At the rev-vdW-DF2 level, the band of the umbrella of CH3 bonded to N (mixed with the antisymmetric deformation of CH3 bonded to N; one mode per cell) at the reacting site after the step SiMe3(NMe2) → SiMe3* + NMe2* on Ru(0001), with a quarter layer of O in hcp hollows (2×2) (cell covering 1.0 square nanometres) (remark: such values missed their lab check in r2SCAN+rVV10; the product may have lower forms) shows a harmonic normal-mode frequency of 1377 1/cm. According to DFT-PBEsol, the band of the wag of BH2 bonded to Si and Sn (one mode per cell) at the reacting site after the step BH3(g) → BH2* + H* (at the two atoms of one dimer (bare Si and bare Sn)) on clean Si(001)-2×1 (2.4 nm² cell) (remark: the product may have lower forms) has a harmonic normal-mode frequency of 708 1/cm. According to rev-vdW-DF2, the band of the symmetric Mo-O stretch of O bonded to Hf and Mo (one mode per cell) at the reacting site after the step O-H* + MoO2Cl2 → O-MoO2Cl* + HCl on hydroxylated m-HfO$_{2}$($\bar{1}$11) surface (OH coverage: 2.3 nm⁻² terminal, 2.3 nm⁻² bridging) (cell covering 1.3 square nanometres) (remark: such values missed their lab check in r2SCAN+rVV10; the product may have lower forms) has a harmonic normal-mode frequency of 851 1/cm. According to r2SCAN+rVV10, the band of the umbrella of CH3 bonded to C (one mode per cell) at the reacting site after the step O-SiMe3* + ZnEt2 → O-ZnEt* + SiMe3Et (earlier: SiMe3(NMe2) binds at O-H and loses NMe2 as HNMe2) on hydroxylated α-Al$_{2}$O$_{3}$(0001) slab bearing 15.3 bridging OH per square nanometer of surface (cell covering 1.4 square nanometres) (remark: such values missed their lab check in r2SCAN+rVV10; the product may have lower forms) has a harmonic normal-mode frequency of 1380 1/cm. According to HSE06 at r2SCAN's lattice, a nearest-neighbor $\mathrm{Li_{Ga}}$–$\mathrm{P_{N}}$ pair in wurtzite gallium nitride (charge -2, C3v symmetry, local vibrational mode: the 3rd highest of 7, mostly of atoms other than the defect's Li, 2-fold degenerate) (remark: may lie within the host's longitudinal optical band) has a mode frequency (harmonic) of 753 1/cm. At the rev-vdW-DF2 level, the band of the Si-Cl stretch of Cl bonded to Si (mixed with the Si-Si stretch of Si bonded to three Cl and Si; the higher in wavenumber of 2 such; one mode per cell) at the reacting site after the step O-H* + O-Si(SiCl3)Cl2* → (O)2Si(SiCl3)Cl* + HCl (earlier: Si2Cl6 binds at O-H and loses Cl as HCl; SiCl3 = trichlorosilyl) on amorphous InGaZnO$_{4}$ slab bearing 6.9 OH per square nanometer of surface (cell covering 1.2 square nanometres) (remark: such values missed their lab check in r2SCAN+rVV10; one small patch, and a learned potential made the glass; the product may have lower forms) shows a harmonic normal-mode frequency of 581 1/cm. At the r2SCAN+rVV10 level, a loss peak (mostly the C-H stretch of CH bonded to two C and Ru) in the infrared difference spectrum (after less before, reacting groups only, field normal to the surface, 20 cm-1 line width) of the step O-H* + O-Ru(EtCp)* → (O)2Ru* + EtCpH (earlier: Ru(EtCp)(dmpd) binds at O-H and loses dmpd as Hdmpd; dmpd = 2,4-dimethylpentadienyl) on amorphous SiO$_{2}$ slab bearing 4.1 OH per square nanometer of surface (cell covering 1.5 square nanometres) (remark: such values missed their lab check in r2SCAN+rVV10; one small patch, and a learned potential made the glass; the product may have lower forms) shows a harmonic normal-mode frequency of 3218 1/cm. At the r2SCAN+rVV10 level, the band of the rock of NH2 bonded to Si (mixed with the wag of NH2 bonded to Hf and Si; the higher in wavenumber of 2 such; 2 modes per cell) at the reacting site after the step N-H* + HfBr4 → N-HfBr3* + HBr on β-Si$_{3}$N$_{4}$(0001) with surface densities of 6.0 nm⁻² for NH$_{2}$ and 6.0 nm⁻² for NH (cell covering 1.5 square nanometres) (remark: such values missed their lab check in r2SCAN+rVV10; the product may have lower forms) shows an intensity-weighted harmonic frequency ΣI_iω_i/ΣI_i of 895 1/cm and a harmonic frequency with H replaced by D of 699 1/cm. According to DFT-PBEsol, the band of the Ir-C stretch of CH2 bonded to C and Ir (one mode per cell) at the reacting site after the step ZnEt2 → ZnEt* + Et* on bare Ir(111) (1.0 nm² cell) (remark: such values missed their lab check in r2SCAN+rVV10; the product may have lower forms) has a harmonic normal-mode frequency of 480 1/cm. At the PBEsol at r2SCAN's lattice level, a nearest-neighbor $\mathrm{B_{Ga}}$–$\mathrm{Mg_{Ga}}$ pair in zincblende gallium arsenide (charge -1, Cs symmetry, local vibrational mode: the highest of 6) shows an ω$_{harm}$ (64-site cell, 1 k-point) of 542 1/cm. At the DFT-PBEsol level, the band of the antisymmetric deformation of CH3 bonded to N (the higher in wavenumber of 2 such; 2 modes per cell) at the reacting site before the step NMe2* → MeN=CH2* + H* (earlier: NMe2 is adsorbed alone) on clean Mo(110) (cell covering 1.1 square nanometres) (remark: such values missed their lab check in r2SCAN+rVV10) shows an intensity-weighted harmonic frequency ΣI_iω_i/ΣI_i of 1409 1/cm. At the r2SCAN+rVV10 level, the band of the antisymmetric C-H stretch of CH3 bonded to N (4 modes per cell) at the reacting site after the step SiMe3(NMe2) → SiMe3* + NMe2* on clean Ag(111) (cell covering 1.2 square nanometres) (remark: such values missed their lab check in r2SCAN+rVV10; the product may have lower forms) shows an intensity-weighted harmonic frequency ΣI_iω_i/ΣI_i of 2971 1/cm, an anharmonic wavenumber estimated from a Morse potential of 2830 1/cm and a harmonic frequency with H replaced by D of 2201 1/cm. At the r2SCAN+rVV10 level, the band of the O-H stretch of weakly hydrogen-bonded OH bonded to Hf and three Mg (the lower in wavenumber of 2 such; one mode per cell) at the reacting site after the step O-H* + Hf(NMe2)4 → O-Hf(NMe2)3* + HNMe2 on hydroxylated MgO(111) at a bridging-OH coverage of 13.1 per nm² (cell covering 0.9 square nanometres) (remark: such values missed their lab check in r2SCAN+rVV10; the product may have lower forms) shows a harmonic normal-mode frequency of 3728 1/cm and a harmonic frequency with H replaced by D of 2713 1/cm. At the rev-vdW-DF2 level, the band of the symmetric C-H stretch of CH3 bonded to O (one mode per cell) at the reacting site before the step OMe* → O* + CH3* (earlier: OMe is adsorbed alone) on clean Rh(111) (cell covering 1.0 square nanometres) (remark: such values missed their lab check in r2SCAN+rVV10) shows a harmonic normal-mode frequency of 2922 1/cm. According to PBEsol at r2SCAN's lattice, Ga on Si's site next to Si on C's site in 4H-SiC (P63mc) (4H polytype, charge 0, Cs symmetry, local vibrational mode: the highest of 2, in a phonon gap) (remark: its lab check passed, but had no case like this) has a mode frequency (harmonic) of 654 1/cm. According to r2SCAN+rVV10, a gain peak (mostly the O-H stretch of weakly hydrogen-bonded OH bonded to Al) in the infrared difference spectrum (after less before, reacting groups only, field normal to the surface, 20 cm-1 line width) of the step O-H* + SiMe3(NMe2) → O-SiMe3* + HNMe2 on AlN(10$\bar{1}$0) slab with a single H adsorbed on every top-layer N and a single OH on every top-layer Al (cell covering 0.9 square nanometres) (remark: the product may have lower forms) has a harmonic normal-mode frequency of 3813 1/cm. According to RPBE at r2SCAN's lattice, a nearest-neighbor $\mathrm{S_{C}}$–$\mathrm{H_{i}}$ pair in diamond (carbon) (charge 0, Cs symmetry, local vibrational mode: the highest of 3, mainly a stretch of S-H) has a mode frequency (harmonic) of 3045 1/cm. At the DFT-r2SCAN level, a nearest-neighbor $\mathrm{Ca_{La}}$–$\mathrm{H_{i}}$ pair in rhombohedral lanthanum aluminate (R$\bar{3}$c, rhombohedral) (charge 0, C1 symmetry, local vibrational mode: the 2nd highest of 3, a bend or wag of H across its bond to O) shows a mode frequency (harmonic) of 1110 1/cm. According to rev-vdW-DF2, the band of the skeletal bend at N bonded to two C, Ge and Hf (mixed with the skeletal bend at Ge bonded to three Ge and N; rock of CH3 bonded to C; the highest in wavenumber of 3 such; one mode per cell) at the reacting site after the step Hf(NEtMe)4 → Hf(NEtMe)3* + NEtMe* on Ge(100)-p(2×2) (clean, buckled dimers) (cell covering 1.3 square nanometres) (remark: the product may have lower forms) has a harmonic normal-mode frequency of 543 1/cm. At the r2SCAN+rVV10 level, the band of the C-C stretch of CH bonded to two C (mixed with the bend of CH bonded to Al and two C; bend of CH bonded to two C and Ru; the 4th highest in wavenumber of 4 such; one mode per cell) at the reacting site after the step RuCp2 → Ru(C5H5)* + C5H5* on clean Al(111) (cell covering 1.1 square nanometres) (remark: such values missed their lab check in r2SCAN+rVV10; the product may have lower forms) shows a harmonic normal-mode frequency of 1025 1/cm and a harmonic frequency with H replaced by D of 784 1/cm. According to RPBE, a nearest-neighbor $\mathrm{Mo_{W}}$–$\mathrm{H_{i}}$ pair in 2H-tungsten disulfide (2H polytype, at the measured lattice, charge -1, Cs symmetry, local vibrational mode: the 3rd highest of 4, a bend or wag of H across its bond to S) has a mode frequency (harmonic) of 691 1/cm. According to r2SCAN+rVV10, the band of the bend of SiH bonded to two Ge and Si (mixed with the bend of SiH bonded to three Ge; the higher in wavenumber of 2 such; one mode per cell) at the reacting site before the step H* + H* → H2(g) (at neighbouring atoms of two dimers in one row (Si-H and Si-H)) on otherwise clean Si0.25Ge0.75(001)-2×1 (cell covering 2.5 square nanometres) has a harmonic normal-mode frequency of 614 1/cm and a harmonic frequency with H replaced by D of 451 1/cm. At the r2SCAN+rVV10 level, a gain peak (mostly the antisymmetric deformation of CH3 bonded to Si; the higher in wavenumber of 2 such) in the infrared difference spectrum (after less before, reacting groups only, field normal to the surface, 20 cm-1 line width) of the step SiMe3(NMe2) → SiMe3* + NMe2* on bare (010)-oriented β-Ga$_{2}$O$_{3}$ surface (cell covering 1.4 square nanometres) (remark: such values missed their lab check in r2SCAN+rVV10; the product may have lower forms) shows a harmonic normal-mode frequency of 1467 1/cm.